{"formula": "Ga2AgZr", "sg": "P4/mmm", "case": "(001) biaxial strain, ε = -1.5%", "xc": "DFT-LDA", "volume per atom [Å³/atom]": 16.4}
{"formula": "In2S", "sg": "P-3m1", "xc": "r2SCAN meta-GGA", "volume per atom [Å³/atom]": 25.5}